[r2SCAN+rVV10] shorted thin-film capacitor of wurtzite-structured Al0.67Sc0.33N(0001) with Ti-terminated TiN(111) as top and bottom electrodes, 12 cation planes thick, ordered alloy with zigzag chains of the rarer cation, rock-salt TiN strained to fit the film, abrupt single-domain model, at the interface that the polarization points toward (remark: not checked against measurements; the electrode is strained by up to 5.6%): distance from the film's outermost cations to the electrode's first plane = 2.59 Å, buckling of the electrode's first plane = 0.22 Å, Bader charge of the nearer half of the electrode = 0.01 e/nm², mean Bader charge of the film's outermost N = -2.23 e, greatest height of the film's N beyond its outermost cations = -0.51 Å
[r2SCAN on PBEsol geometries] TiSi (Pnma, no. 62), random distribution of Si on the Ti sublattice, 3.1 per 100 lattice sites, or 6% of the Ti sites: density of states at the Fermi level = 0.37 states/(eV atom)
[ωB97X-D3(BJ)] gaseous AgI, name: silver monoiodide: Hirshfeld charge on the Ag atom = 0.36 e, Hirshfeld charge on the I atom = -0.36 e
[LAK on r2SCAN geometries] amorphous In-Ga-Zn oxide (In:Ga:Zn = 1:3:2), Ga atom (bonded to 5 O; 2.62 Å from the defect) at an O vacancy holding two H (charge +2; as one H on metal and a hydroxyl; the missing O was bonded to 2 In, 1 Ga and 1 Zn; nearest metals Ga at 1.7 Å, In at 2.2 Å, Zn at 2.6 Å, In at 2.7 Å and Ga at 3.7 Å) (remark: such values missed their lab check; a learned potential made the glass): quadrupole coupling C_Q of ⁷¹Ga = 16.1 MHz
[r2SCAN+rVV10] bare TiN(100), reaction Hf(NMe2)4 → C8H23HfN4* + H* (by C-H scission, on the surface's metal atoms; Hf(NMe2)4 = tetrakis(dimethylamido)hafnium) at a full inhibitor layer of pyridine (bound by pyridine → C5H4N* + ½ H2; 4.5 per nm²), less one molecule per cell,, 1.78 nm² cell: Bader charge of the reacting C atom at the transition state = 0.15 e, Bader charge of the reacting H atom at the transition state = -0.27 e
[binary-encounter-Bethe (BEB) theory on Hartree-Fock orbitals with an ωB97M-V threshold] gaseous Si(OH)2, name: dihydroxosilicon (remark: not checked against measurements): peak total electron-impact ionization cross section = 6.37 Å², electron energy at the peak of the ionization cross section = 80 eV
[PBEsol ΔSCF on r2SCAN+rVV10 geometries] bare monoclinic HfO2(-111), surface Hf atom (bonded to 6 O, and to N of the adsorbate; 1.2 Å below the adsorbate-free surface's top heavy atom) beside reacted SiH2(NHtBu)2 (split into C4H12NSi (on Hf and O) and C4H10N (on Hf)), coverage 0.76 per nm² (remark: its lab check passed, but had no case like this; other products may be lower; less sure for a transition metal in a compound): core-level Hf 4f7/2 binding-energy shift (relative to the substrate's own line) = -0.43 eV
[LAK on r2SCAN geometries] amorphous indium gallium zinc oxide with an atomic ratio of In:Ga:Zn = 5:1:3, O atom (bonded to 1 In, 2 Ga and 1 Zn; 2.89 Å from the defect) at an O vacancy (charge 0; the missing O was bonded to 1 Ga and 2 Zn; nearest metals Ga at 1.6 Å, Zn at 1.7 Å, Zn at 1.8 Å, In at 3.0 Å and Ga at 3.4 Å) (remark: such values missed their lab check; a learned potential made the glass): quadrupole coupling C_Q of ¹⁷O = 3.15 MHz
[DFT-PBEsol] ZrO2:Mg (Pca2₁, 9.38% cation-site substitution, 4.69% of O sites vacant for charge balance), stress-free, one quasi-random Zr29Mg3O61 cell (remark: a more distorted form of the stress-free polar phase is lower): mean static permittivity (at fixed strain) = 28.5, static permittivity along the long axis a (at fixed strain) = 22.4, static permittivity along b (at fixed strain) = 27.2, static permittivity along the polar axis c (at fixed strain) = 35.9
[transition-state theory with Eckart tunneling on r2SCAN-D4//ωB97X-D3(BJ)] the gas-phase abstraction TiBr4 + CH3 → TiBr3 + CH3Br (remark: not checked against measurements): log10 of the rate constant in cm³ molecule⁻¹ s⁻¹ (100 °C, high-pressure limit) = -16.0, log10 of the rate constant in cm³ molecule⁻¹ s⁻¹ (200 °C, high-pressure limit) = -14.4, log10 of the rate constant in cm³ molecule⁻¹ s⁻¹ (300 °C, high-pressure limit) = -13.6, log10 of the rate constant in cm³ molecule⁻¹ s⁻¹ (400 °C, high-pressure limit) = -13.2
[r2SCAN+rVV10] antipolar orthorhombic (Pbca) ZrO2 with Mg on 3.12% of the cation sites and compensating vacancies on 1.56% of the O sites, clamped to the polar phase's (001) plane at 0% biaxial strain, in its own lowest orientation, one quasi-random Zr31MgO63 cell: volume per cation site = 33.53 Å³, mean in-plane stress (positive if tensile) = -1.0 GPa
[harmonic transition-state theory on r2SCAN+rVV10//rev-vdW-DF2] CH3NH(ads) → CH3(ads) + NH(ads) on Ru(10-11) (remark: the same calculation in rev-vdW-DF2 missed its lab check on barriers): log10 of the forward rate constant in s⁻¹ (200 °C) = 0.8, log10 of the forward rate constant in s⁻¹ (300 °C) = 3.0, log10 of the forward rate constant in s⁻¹ (400 °C) = 4.6, log10 of the backward rate constant in s⁻¹ (300 °C, per site at unit coverages) = -8.6
[ωB97M-V//ωB97X-D3(BJ)] gas-phase dissociative ionization e⁻ + HfMe(NMe2)2 → HfMe(NMe2)⁺ + NMe2 + 2 e⁻ (remark: not checked against measurements): thermochemical threshold energy at 0 K = 9.97 eV
[TASK on r2SCAN geometries] Ge (Fd-3m) with Sb on 1.85% of the Ge sites (8.1×10²⁰ cm⁻³), periodic array of neutral dopants, at the undoped r2SCAN lattice, no spin-orbit coupling, conduction band edge taken at L (remark: the same calculation in HSE06 missed its lab check): rise of the absorption edge (undoped host with as many electrons in rigid bands) = 0.584 eV, optical effective mass (undoped host with as many electrons in rigid bands) = 0.171 m_e, unscreened plasma energy (undoped host with as many electrons in rigid bands) = 2.56 eV
[PBE0-D3(BJ)/SMD//B3LYP-D4] aqueous cleavage of the Si-H bond of Si(OSiH3)3-H (a cluster model of silicon's native oxide) by OH⁻ with N(CH3)4⁺, 3 further explicit waters, etchant at 1 mol/L, its parts already together, associative path (remark: this method missed its lab check): Gibbs energy barrier at 25 °C (largest rise from the reactants or any minimum reached first) = 49.9 kJ/mol, log10 of the Eyring rate per bond in s⁻¹ (25 °C, 1 mol/L of preassociated etchant) = 4.1
[transition-state theory on rev-vdW-DF2//r2SCAN+rVV10 (no better than guessing on published processes)] adsorbate-free Mo(110) against non-crystalline Si3N4 with 4.3 NH2 and 4.3 NH per square nanometre, initial uptake of Mo(CO)6 after the inhibitor methanesulfonic acid (100 Pa; a full layer wherever it stays), precursor at 10 Pa (remark: this method missed its lab check on sticking probabilities; first steps on ideal surfaces, not a film's selectivity; one patch of a glass that a learned potential made; the slab has a lower form; this approach missed its lab check on selectivity; uptake on Mo(110) may be too low; uptake on Si3N4 may be too high): log10 of the uptake rate on Mo(110) over that on Si3N4 (150 °C) = -5.0, log10 of the uptake rate on Mo(110) over that on Si3N4 (250 °C) = -4.8, log10 of the uptake rate on Mo(110) over that on Si3N4 (350 °C) = -4.7